DFT results

Crystal; Symmetry; Functional; Result
BiAsSeTe2; P2/m; DFT (LDA); "VRH shear modulus G 22.42 GPa; isotropic Young's modulus in the Voigt–Reuss–Hill (VRH) scheme 55.96 GPa; largest normal-mode wavenumber at the simulation cell's Brillouin-zone center 191.5 cm⁻¹; Poisson's ratio ν_H in the Hill approximation 0.248"
GaAl5PAs5; P3m1; GFN1-xTB (tight binding); "VRH shear modulus G 30.05 GPa; isotropic Young's modulus in the Voigt–Reuss–Hill (VRH) scheme 78.30 GPa; stiffness matrix element C11 110.2 GPa; stiffness matrix element C12 51.13 GPa; stiffness matrix element C13 34.92 GPa; stiffness matrix element C33 133.0 GPa"
Cd6ZnS7; R3m; Stillinger-Weber (force field); "VRH shear modulus G 41.18 GPa; isotropic Young's modulus in the Voigt–Reuss–Hill (VRH) scheme 102.4 GPa; stiffness matrix element C11 125.4 GPa; stiffness matrix element C12 38.40 GPa; stiffness matrix element C13 35.37 GPa; stiffness matrix element C33 128.3 GPa"
RbNaCdF6; P312; DFT (PBEsol); "VRH shear modulus G 7.24 GPa; isotropic Young's modulus in the Voigt–Reuss–Hill (VRH) scheme 19.35 GPa; stiffness matrix element C11 32.49 GPa; stiffness matrix element C12 20.16 GPa; stiffness matrix element C13 14.27 GPa; stiffness matrix element C33 21.66 GPa"